compound, symmetry, theory, bulk modulus [GPa]
Ga3AlAs4, I-42m, r2SCAN meta-GGA, 73
LiSn2Te3, P4/mmm, r2SCAN+rVV10, 43
MgIn4Te4, P-3m1, r2SCAN+rVV10, 43
GdCuMg7Hg23Te32, Cm, r2SCAN+rVV10, 42
NbReB2, Amm2, r2SCAN meta-GGA, 322
Sr2SmNbO6, P2_1/c, r2SCAN meta-GGA, 143
Li2PtAl2, I4/mmm, r2SCAN meta-GGA, 55
Ge7SiO16, Cmmm, r2SCAN+rVV10, 266